MgLi$_{2}$SiSe$_{4}$ (I$\bar{4}$2m); SCAN; formation energy: -1.10 eV/atom
SnGe$_{4}$C (Cm); DFT (LDA) (remark: doubtful: it includes the strain energy of another functional's geometry); formation energy: 0.39 eV/atom